Simulation summary

PBEsol run on C2 Mo1 Sc1 (P6_3/mmc) finished: bulk modulus K = 259 GPa
r²SCAN+rVV10 run on NiRhIn2 (Fm-3m) finished: mean atomic volume = 16 Å³ per atom
HSE06 run on Al1 Be2 Mg1 N3 (R3m) finished: total magnetic moment per atom = 0.0 μ_B/atom
r²SCAN run on Ag2 Ge1 Se2 Te1 (Cmc2_1) finished: mean atomic volume = 28 Å³ per atom
r²SCAN run on H2 N6 Ti1 Zr6 (R3m) finished: formation energy from the elements = -1.6 eV/atom
Boltzmann equation in r²SCAN+rVV10 run on Al1 Au3 Cu1 Ga3 Te8 (P-4) finished: average frequency-normalised phonon linewidth at 300 K (Boltzmann transport, r2SCAN) = 5.84 %, r2SCAN BTE lattice thermal conductivity at 300 K, averaged over x, y and z = 0.43 W m⁻¹ K⁻¹
r²SCAN run on Y2Zr2N3 (C2/m) finished: r2SCAN square-wire resistivity ρ (w = 8 nm, T = 300 K, any SOC correction included) = 68.4 μΩ cm, Drude relaxation time at 300 K (r2SCAN, with any spin-orbit correction) = 12.5 fs, ρph(77 K) from Ziman's formula (r2SCAN, with any SOC correction) = 4.55 μΩ cm, unscreened free-carrier plasma energy (r2SCAN meta-GGA, any SOC correction included) = 2.72 eV, relative increase in electron-phonon resistivity with temperature at 300 K in r²SCAN (spin-orbit correction included, if any) = 0.427 % per K, resistivity anisotropy ρ_max/ρ_min = 1.54
r²SCAN run on U2Re2C3 (C2/m) finished: total magnetic moment per atom = 0.0 μ_B/atom